Formula	Space group	Method	Result
ZnCuCsSe2	Cccm	r2SCAN+rVV10	calculated energy gap 1.76 eV
PbPd2Li4Si	P-4m2	r2SCAN	shear modulus 31 GPa; Young's modulus 80 GPa